Computed values

[HISS] Pd3PtNi6 (space group Pm) (remark: doubtful: it includes the strain energy of another functional's geometry): energy of mixing ΔE_mix (reference states: Pt2Ni3 and Pd2Ni3, both in space group Pm) = 7.829 meV per atom